Simulation summary

Within r2SCAN ΔSCF, $\mathrm{Ga_{Si}}$-$\mathrm{Au_{Si}}$ in Si (charge -2, atom: Ga with 3 Si at 2.38 to 2.39 Å and 1 Au at 2.61 Å, part of the defect) (remark: such values missed their lab check, which had only other elements; one k-point can split like atoms by about 0.3 eV) is found to have an initial-state term of ΔE$_{B}$(Ga 2p) (reference: Ga on the Si site, defect charge -1) of 0.21 eV. H at an interstitial site in amorphous In-W oxide (In:W = 5:1 at. ratio) (S6 (165-atom structural model)) was studied in r2SCAN + transition-state theory (remark: a learned potential made the glass; not checked against measurements), where its D$_{H}$/D$_{D}$ at 100 °C equals 4.0, its D$_{H}$/D$_{D}$ at 200 °C equals 2.8, its D$_{H}$/D$_{D}$ at 300 °C equals 2.2 and its D$_{H}$/D$_{D}$ at 400 °C equals 1.9. An O atom (bonded to 1 In and 2 Ga; 2.69 Å from the defect) at an O vacancy (charge 0; the missing O was bonded to 3 In and 1 Ga; nearest metals In at 1.8 Å, In at 2.0 Å, Ga at 2.1 Å, In at 2.7 Å and Ga at 3.7 Å) in amorphous In-Ga-O with In:Ga = 3:1 was studied in r2SCAN (remark: such values missed their lab check; a learned potential made the glass; it may ionize in a larger cell), where its C_Q (e²qQ/h) of ¹⁷O equals 5.32 MHz and its electric-field-gradient (EFG) asymmetry η equals 0.60. Within LAK on r2SCAN geometries, an O atom (bonded to 2 Ga and 1 Zn; 3.19 Å from the defect) at an O vacancy holding one H (charge +1; as H on metal; the missing O was bonded to 2 Ga and 1 Zn; nearest metals Ga at 1.9 Å, Zn at 2.0 Å, Ga at 2.5 Å, Ga at 2.5 Å and Zn at 3.5 Å) in amorphous Ga-Zn-O with Ga:Zn = 2:1 (remark: such values missed their lab check; a learned potential made the glass; includes a lasting rearrangement of the glass) is found to have a C_Q (e²qQ/h) of ¹⁷O of 3.95 MHz. The $\mathrm{Ni_{In}}$ defect in cubic Al$_{3}$As$_{4}$In (space group P$\bar{4}$3m) (ordered alloy) was studied in HSE06 (remark: this method missed its lab check on levels), where its E$_{ZPL}$ (hole capture, initial charge -2) equals 1.71 eV, its relaxation energy for hole capture in charge state -2 equals 0.15 eV, its ⟨ħω⟩ (h⁺ capture, initial q = -2) equals 29 meV, its lower limit on the Huang–Rhys factor for hole capture by a center of charge -2 equals 5.1, its classical activation energy for non-radiative capture of a hole by the defect with charge -2 equals 4.06 eV and its photoluminescence peak energy for radiative recombination of a valence-band hole with the defect in charge state -2 equals 1.56 eV. one Sc atom on free-standing monolayer 1H-WSe2 with a vacancy of one W and all its six Se neighbours was studied in rev-vdW-DF2 on r2SCAN+rVV10 geometries (remark: not checked against measurements; the empty opening is metastable; leaving the opening costs more; this method shows no barrier at that structure), where its permeation barrier across the sheet, referenced to the landing site equals -0.02 eV. Within HSE06 on r2SCAN geometries, an O atom (neighbours Ga at 1.87 Å (which has 4 O), Ga at 1.88 Å (4 O), In at 2.16 Å (5 O); 2.72 Å from the defect) at an O vacancy (charge +2; the missing O was bonded to 2 In and 1 Ga; nearest metals In at 2.2 Å, Ga at 2.8 Å, In at 3.0 Å, Zn at 3.2 Å and Ga at 3.3 Å) in a-InGaZnO (In:Ga:Zn = 1:3:2) (remark: such values missed their lab check; a learned potential made the glass) is found to have a C_Q (e²qQ/h) of ¹⁷O of 6.85 MHz and an electric-field-gradient (EFG) asymmetry η of 0.17. a single Co adatom on Pt-substituted Cu(100) (Pt in 1/4 of the top layer) was studied in transition-state theory on r2SCAN+rVV10 (remark: not checked against measurements; the added element's arrangement is assumed; the prefactor is assumed, and may be tenfold off), where its exchange rate per path with a surface atom at 25 °C equals 7.9e-05 s⁻¹, its exchange rate per path with a surface atom at 100 °C equals 0.18 s⁻¹, its exchange rate per path with a surface atom at 250 °C equals 1200 s⁻¹ and its exchange rate per path with a surface atom at 400 °C equals 150000 s⁻¹. GB diffusion of O in the Σ5 (210)[001] symmetric tilt GB of fcc Ir was studied in RPBE (remark: the same calculation in r2SCAN missed its lab check), where its E$_{m}$(O_i) along [001] equals 1.02 eV and its E$_{m}$(O_i) along [1$\bar{2}$0] equals 1.02 eV. dissociation of adsorbed SiBr$_{3}$I into SiBr$_{3}$* and I* on Si-terminated Mo$_{5}$Si$_{3}$(110) was studied in rev-vdW-DF2 (remark: this method missed its lab check; DFT didn't follow the whole path), where its activation energy from the adsorbed reactant equals 0.10 eV and its transition-state energy referenced to the vapor-phase reactant equals -0.69 eV. $\mathrm{v_{P}}$-$\mathrm{Zn_{Ga}}$ in GaP (charge-state-specific ground-state geometry) was studied in HSE06 (remark: not checked against measurements), where its lowest principal elastic dipole moment at charge -1 and E$_{F}$ = E$_{v}$ (positive sign: defect expands the lattice) equals -14.0 eV, its median eigenvalue of P$_{ij}$ for q = -1 and E$_{F}$ = E$_{v}$ (positive = lattice expansion) equals -4.9 eV and its maximum eigenvalue of the elastic dipole tensor P$_{ij}$ for q = -1 and E$_{F}$ = E$_{VBM}$ (positive = expansive) equals -1.4 eV. Within binary-encounter-Bethe (BEB) theory on Hartree-Fock orbitals with an ωB97M-V threshold, gaseous IrO4 (name: iridium tetroxide) (remark: not checked against measurements; its ionization threshold is unsure) is found to have a total ionisation cross section σ$_{ion}$ for 15 eV electrons of 0.229 Å².